First-principles data

DFT-r2SCAN predicts that Mg diffusion along the Σ5(310)[001] symmetric tilt GB in bcc Mo (remark: this method missed its lab check; may depend on the cell's width) has a migration barrier of the Mg interstitial or interstitialcy (along [001]) of 1.00 eV and a migration barrier of the Mg interstitial or interstitialcy (along [1-30]) of 1.00 eV.